At the r²SCAN+rVV10 level, K3SbS3 (P213) shows a mean on-site interatomic force constant (IFC) for K of 33 N/m, a mean on-site interatomic force constant (IFC) for Sb of 184 N/m and a mean on-site interatomic force constant (IFC) for S of 85 N/m.

According to r²SCAN+U, 2H-CuFeO2 (temperature: 600 K) has a median v_g of heat-carrying phonons along the κ_max direction of 4.3 km s⁻¹ and a median τ of heat-carrying phonons along the κ_max direction of 9.3 ps.